Computed values

According to LDA, Be2SSe (space group I-42d) has a calculated bandgap of 2.5 eV.
At the r²SCAN level, WMoSe3Te (space group P3m1) shows a calculated bandgap of 0.9 eV.
At the HSE level, CdZn4S2Te3 (space group Cm) shows a calculated bandgap of 1.9 eV.
At the LC-ωPBE level, BaSrCdAs2 (space group Cmc21) shows a calculated bandgap of 5.5 eV.
According to GGA-PBEsol, Sr3AsBr3 (space group Pm-3m) has a calculated bandgap of 1.4 eV.
According to rSCAN, trigonal barium disilicide (-1.2% uniaxial strain along [0001]) has a calculated bandgap of 0.0 eV. In the lab, unstrained BaSi2 (orthorhombic) shows a band gap of 1.3 eV (polycrystal, resistivity vs temperature).
At the r²SCAN0 level, Cd4Zn3S6Se (space group R3m) (at 3 GPa) shows a calculated bandgap of 2.8 eV.
According to r²SCAN0, wurtzite boron phosphide (space group P63mc) (+1.5% biaxial strain in the (10-10) plane) has a calculated bandgap of 2.5 eV. Experimentally, unstrained BP (adamantine, F-43m) has a band gap of 2.0 eV (300 K).